compound, symmetry, method, result
PaHBr6, P-1, r2SCAN + spin-orbit coupling, spin splitting of the valence band 0.00 meV; valence-band spin-splitting constant 0.00 eV Å; spin splitting of the conduction band 0.00 meV; conduction-band spin-splitting constant α 0.00 eV Å
Cs2PbGeO4, Pmmn, r2SCAN + spin-orbit coupling, spin splitting of the valence band 0.00 meV; valence-band spin-splitting constant 0.00 eV Å; spin splitting of the conduction band 0.00 meV; conduction-band spin-splitting constant α 0.00 eV Å
Cs2PbC2O6, "R-3m, no. 166", r2SCAN + spin-orbit coupling, spin splitting of the valence band 0.00 meV; valence-band spin-splitting constant 0.00 eV Å; spin splitting of the conduction band 0.00 meV; conduction-band spin-splitting constant α 0.00 eV Å
cesium gallium hydride Cs2GaH5, "I4mm, no. 107", r2SCAN + spin-orbit coupling, spin splitting of the valence band 0.00 meV; spin splitting of the conduction band 0.00 meV; conduction-band spin-splitting constant α 0.10 eV Å
ZnRb2Si2O6, "C2221, no. 20", r2SCAN + spin-orbit coupling, spin splitting of the valence band 0.00 meV; spin splitting of the conduction band 0.00 meV
K3Nb3O12B2, "P-62m, no. 189", r2SCAN + spin-orbit coupling, spin splitting of the valence band 0.00 meV; spin splitting of the conduction band 0.00 meV
Hg3As2Br2, "P-1, no. 2", r2SCAN + spin-orbit coupling, spin splitting of the valence band 0.00 meV; valence-band spin-splitting constant 0.00 eV Å; spin splitting of the conduction band 0.00 meV; conduction-band spin-splitting constant α 0.00 eV Å
calcium magnesium molybdenum oxide Ca2MgMoO6, "P21/c, no. 14", r2SCAN + spin-orbit coupling, spin splitting of the valence band 0.00 meV; valence-band spin-splitting constant 0.00 eV Å; spin splitting of the conduction band 0.00 meV; conduction-band spin-splitting constant α 0.00 eV Å
rubidium thallium bromide RbTl3Br4, "Cmmm, no. 65", r2SCAN + spin-orbit coupling, spin splitting of the valence band 0.00 meV; valence-band spin-splitting constant 0.00 eV Å; spin splitting of the conduction band 0.00 meV; conduction-band spin-splitting constant α 0.00 eV Å
Sr3Bi2Se6, R-3m, r2SCAN + spin-orbit coupling, spin splitting of the valence band 0.00 meV; valence-band spin-splitting constant 0.00 eV Å; spin splitting of the conduction band 0.00 meV; conduction-band spin-splitting constant α 0.00 eV Å
Cs2GeP2, "Ibam, no. 72", r2SCAN + spin-orbit coupling, spin splitting of the valence band 0.00 meV; valence-band spin-splitting constant 0.00 eV Å; spin splitting of the conduction band 0.00 meV; conduction-band spin-splitting constant α 0.00 eV Å
BaGe7P12, "R-3, no. 148", r2SCAN + spin-orbit coupling, spin splitting of the valence band 0.00 meV; valence-band spin-splitting constant 0.00 eV Å; spin splitting of the conduction band 0.00 meV; conduction-band spin-splitting constant α 0.00 eV Å
strontium yttrium copper sulfide SrYCuS3, "Pnma, no. 62", r2SCAN + spin-orbit coupling, spin splitting of the valence band 0.00 meV; valence-band spin-splitting constant 0.00 eV Å; spin splitting of the conduction band 0.00 meV; conduction-band spin-splitting constant α 0.00 eV Å
Nb3SI3Br4, P3m1, r2SCAN + spin-orbit coupling, spin splitting of the valence band 28 meV; valence-band spin-splitting constant 0.13 eV Å; spin splitting of the conduction band 3 meV
C5H5NO3S, P21/c, r2SCAN + spin-orbit coupling, spin splitting of the valence band 0.00 meV; valence-band spin-splitting constant 0.00 eV Å; spin splitting of the conduction band 0.00 meV; conduction-band spin-splitting constant α 0.00 eV Å
calcium tin oxide CaSn2O5, "P-1, no. 2", r2SCAN + spin-orbit coupling, spin splitting of the valence band 0.00 meV; valence-band spin-splitting constant 0.00 eV Å; spin splitting of the conduction band 0.00 meV; conduction-band spin-splitting constant α 0.00 eV Å
C9H10N2O4, P-1, r2SCAN + spin-orbit coupling, spin splitting of the valence band 0.00 meV; valence-band spin-splitting constant 0.00 eV Å; spin splitting of the conduction band 0.00 meV; conduction-band spin-splitting constant α 0.00 eV Å
silver indium fluoride AgInF4, "C2/c, no. 15", r2SCAN + spin-orbit coupling, spin splitting of the valence band 0.00 meV; valence-band spin-splitting constant 0.00 eV Å; spin splitting of the conduction band 0.00 meV; conduction-band spin-splitting constant α 0.00 eV Å
barium magnesium selenide Ba2MgSe3, "Pnma, no. 62", r2SCAN + spin-orbit coupling, spin splitting of the valence band 0.00 meV; valence-band spin-splitting constant 0.00 eV Å; spin splitting of the conduction band 0.00 meV; conduction-band spin-splitting constant α 0.00 eV Å
GaInP2S8, "P222, no. 16", r2SCAN + spin-orbit coupling, spin splitting of the valence band 0.00 meV; spin splitting of the conduction band 0.00 meV
AgCa2SbSe4, "P2/m, no. 10", r2SCAN + spin-orbit coupling, spin splitting of the valence band 0.00 meV; valence-band spin-splitting constant 0.00 eV Å; spin splitting of the conduction band 0.00 meV; conduction-band spin-splitting constant α 0.00 eV Å
C16H16N2O2Pd, "P21/c, no. 14", r2SCAN + spin-orbit coupling, spin splitting of the valence band 0.00 meV; valence-band spin-splitting constant 0.00 eV Å; spin splitting of the conduction band 0.00 meV; conduction-band spin-splitting constant α 0.00 eV Å
francium lithium lead sulfide FrLiPbS2, "C2/m, no. 12", r2SCAN + spin-orbit coupling, spin splitting of the valence band 0.00 meV; valence-band spin-splitting constant 0.00 eV Å; spin splitting of the conduction band 0.00 meV; conduction-band spin-splitting constant α 0.00 eV Å
barium zinc fluoride Ba2Zn7F18, "P-1, no. 2", r2SCAN + spin-orbit coupling, spin splitting of the valence band 0.00 meV; valence-band spin-splitting constant 0.00 eV Å; spin splitting of the conduction band 0.00 meV; conduction-band spin-splitting constant α 0.00 eV Å